First-principles data

## bixbyite In2O3 (Ia-3), Mo on In's site, charge +2, spin 1/2, on the In site with 6 O at a mean 2.19 Å, about C2 symmetry, nucleus: In with 6 O at 2.17 to 2.22 Å, 5.12 Å from the atom with the most spin
r2SCAN on HSE06 geometries results
remark: the isotropic part lacks core polarization
A_iso(¹¹⁵In): 14.1 MHz
axial hyperfine parameter b for indium-115 (with A∥ = a + 2b): 0.26 MHz